DFT results

Q: What does rev-vdW-DF2//r²SCAN+rVV10 give for HF on alpha-cristobalite SiO2(101) bearing 4.9 surface Cl per nm² (molecular adsorption, coverage 0.61 nm⁻²) (remark: not checked against measurements)?
A: The adsorption energy (negative if bound) is -0.20 eV.